amorphous InGaZnO4 of low density (5.24 g/cm³), O atom (bonded to 1 In, 1 Ga and 2 Zn; 3.27 Å from the defect) at interstitial H (charge -1; as a hydroxyl; nearest metals Ga at 2.5 Å, In at 2.6 Å, In at 2.8 Å, In at 2.8 Å and In at 3.1 Å) / DFT-r2SCAN (remark: not checked against measurements; a learned potential made the glass; metals trap two of the electrons, and in HSE06 such forms are almost never as stable as charge +1; without the cell's charged background, about 0.2 eV higher per unit of positive charge; with the core hole its sign may differ) / initial-state O 1s binding-energy shift (relative to its element's mean in the defect-free film) 0.18 eV / initial-state O 1s binding-energy shift (relative to the same atom without the defect) -0.19 eV
Td-niobium iridium tetratelluride, r2SCAN-relaxed structure, a < b < c / DFT-PBEsol (remark: without dispersion, so weakly bound layers or chains may lie too far apart) / product ρλ of resistivity and mean free path (constant mean free path, along a) 64.4 ×10⁻¹⁶ Ω m² / product ρλ of resistivity and mean free path (constant mean free path, along b) 337 ×10⁻¹⁶ Ω m² / product ρλ of resistivity and mean free path (constant mean free path, along c) 193 ×10⁻¹⁶ Ω m² / product ρλ of resistivity and mean free path (constant mean free path, from the conductivity's mean over directions) 127 ×10⁻¹⁶ Ω m²
the gas-phase dissociative electron attachment e⁻ + Ag(Me-amd) → Ag⁻ + Me-amd, Me-amd: N,N'-dimethylacetamidinato / r²SCAN-D4//ωB97X-D3(BJ) (remark: not checked against measurements) / thermochemical threshold energy at 0 K 0.56 eV
Si2H6(ads) → 2 SiH3(ads) on Mo(110) with 3.6 preadsorbed Br atoms per nm², slab area 1.12 × 10⁻¹⁴ cm² per cell / harmonic transition-state theory on r²SCAN+rVV10//rev-vdW-DF2 (remark: the same calculation in rev-vdW-DF2 missed its lab check on clean surfaces' barriers; it may split as it lands; only an estimate, as no saddle converged; further bonds break past the saddle) / log10 of the forward rate constant in s⁻¹ (200 °C) 13.0 / log10 of the forward rate constant in s⁻¹ (300 °C) 12.9 / log10 of the forward rate constant in s⁻¹ (400 °C) 12.7
N3≡Si• dangling bond near the Si3N4/GaN polar-face interfaces, 5.1 Å into the amorphous Si3N4 from interface 2, the N face, (000-1), of GaN against Si3N4, total charge 0, reaction: Si-H + H′2 → Si-H′ + HH′ / r²SCAN+rVV10 (remark: one path at one site in one model; a route with other bond changes is lower; not checked against measurements) / forward barrier 2.65 eV / reverse barrier 2.65 eV
an O vacancy in amorphous In-Ga-Zn oxide (In:Ga:Zn = 1:2:1), 171-atom sample no. 3 / HSE06 (relaxed in HSE06) + transition-state theory with r²SCAN prefactors (remark: a learned potential made the glass; not checked against measurements; the highest saddle's energy is only estimated; corrected for the glass's own relaxation) / log10 of the defect's diffusivity in cm²/s (at 100 °C, Fermi level at the conduction band minimum, with trapping at charge 0) -23.1 / log10 of the defect's diffusivity in cm²/s (at 200 °C, Fermi level at the conduction band minimum, with trapping at charge 0) -18.6 / log10 of the defect's diffusivity in cm²/s (at 300 °C, Fermi level at the conduction band minimum, with trapping at charge 0) -15.8 / log10 of the defect's diffusivity in cm²/s (at 400 °C, Fermi level at the conduction band minimum, with trapping at charge 0) -13.7
c-silicon, Te_Si-V_Si, charge -1, spin 1/2, about Cs symmetry, nucleus: Si with 3 Si at 2.36 to 2.40 Å, with the most spin, mean of 2 alike / DFT-HSE06 (remark: the isotropic part lacks core polarization) / isotropic ²⁹Si hyperfine coupling a -349 MHz / axial ²⁹Si hyperfine coupling b (A∥ = a + 2b) -23.7 MHz
gas-phase dissociative electron attachment e⁻ + TaCl3(NMe2) → TaCl2(NMe2) + Cl⁻ / r²SCAN-D4//ωB97X-D3(BJ) (remark: not checked against measurements; a ground state's spin is unsure) / thermochemical threshold energy at 0 K 1.11 eV